Formula	Space group	Theory	Result
Zr2W3Re	P4332	r²SCAN	density 13.98 g/cm³; energy above competing phases -21 meV/atom; cohesive energy 7.37 eV/atom; states at Fermi level 0.40 per eV per atom
triclinic Mn6O30Si11V	No. 1	r2SCAN+U	density 4.12 g/cm³; energy above competing phases 96 meV/atom